DFT results

KZr2(AsO4)3 in R-3c was studied in r2SCAN+rVV10, where its mass per unit volume equals 3.62 g/cm³, its energy relative to competing phases equals -31 meV per atom and its atomization energy per atom equals 5.44 eV/atom.
RuNiBaP₂ in I4̄m2, No. 119 was studied in r2SCAN, where its mass per unit volume equals 6.25 g/cm³, its energy relative to competing phases equals 37 meV per atom, its atomization energy per atom equals 4.90 eV/atom and its density of states at the Fermi level equals 0.61 per eV per atom.
Within r2SCAN, Pd₃YbB in Pm3̄m, No. 221 is found to have a mass per unit volume of 10.70 g/cm³, an energy relative to competing phases of 148 meV per atom, an atomization energy per atom of 4.71 eV/atom and a density of states at the Fermi level of 1.55 per eV per atom.
Within r2SCAN, Ti₃Sr₂O₈ in Cmm2, No. 35 is found to have a mass per unit volume of 4.82 g/cm³ and an atomization energy per atom of 6.50 eV/atom.
Within r2SCAN, Y3C4H2 in Cmmm is found to have a mass per unit volume of 4.91 g/cm³, an energy relative to competing phases of 89 meV per atom, an atomization energy per atom of 5.73 eV/atom and a density of states at the Fermi level of 0.22 per eV per atom.
Within r2SCAN, Ga₂BeTc in I4/mmm, No. 139 is found to have a mass per unit volume of 7.90 g/cm³, an energy relative to competing phases of 129 meV per atom, an atomization energy per atom of 4.11 eV/atom and a density of states at the Fermi level of 0.18 per eV per atom.
Within r2SCAN+D4, AlHgCuBr₆ in P1, No. 1 is found to have a mass per unit volume of 4.70 g/cm³ and an energy relative to competing phases of 35 meV per atom.
Within r2SCAN, sudburyite (PdSb) in P63/mmc is found to have a mass per unit volume of 9.19 g/cm³, an energy relative to competing phases of -33 meV per atom, an atomization energy per atom of 3.75 eV/atom and a density of states at the Fermi level of 0.41 per eV per atom. In experiments on it, the density is 9.41 g/cm³ (sudburyite, X-ray density).
Pd₂BaAs₂ in P4/mmm, No. 123 was studied in r2SCAN, where its mass per unit volume equals 7.45 g/cm³, its energy relative to competing phases equals -14 meV per atom, its atomization energy per atom equals 4.05 eV/atom and its density of states at the Fermi level equals 0.25 per eV per atom.
Within PBEsol, Pt₂ScLu in Fm3̄m, No. 225 is found to have a mass per unit volume of 13.80 g/cm³ and a density of states at the Fermi level of 0.54 per eV per atom.
Within r2SCAN+rVV10, Ac₂BaTe₄ in I4̄2d, No. 122 is found to have a mass per unit volume of 7.16 g/cm³, an energy relative to competing phases of -34 meV per atom and an atomization energy per atom of 4.86 eV/atom.
RbCl2F in P4/mmm was studied in r2SCAN+rVV10, where its mass per unit volume equals 2.79 g/cm³, its energy relative to competing phases equals 0 meV per atom and its atomization energy per atom equals 2.68 eV/atom.
Cd7In2Te10 in C2 was studied in r2SCAN+rVV10, where its mass per unit volume equals 5.74 g/cm³, its energy relative to competing phases equals 7 meV per atom and its atomization energy per atom equals 2.58 eV/atom.
Within r2SCAN, Li₃N₃Br₂ in C2/m, No. 12 is found to have a mass per unit volume of 2.37 g/cm³.
Within r2SCAN, pyrite-type PtP2 in Pa-3 is found to have a mass per unit volume of 9.10 g/cm³, an energy relative to competing phases of -352 meV per atom and an atomization energy per atom of 4.94 eV/atom. Experiment gives it a density of 9.25 g/cm³ (pyrite).
Cr₂BiNaO₈ in I4̄m2, No. 119 was studied in r2SCAN, where its mass per unit volume equals 4.66 g/cm³, its energy relative to competing phases equals -45 meV per atom and its atomization energy per atom equals 4.57 eV/atom.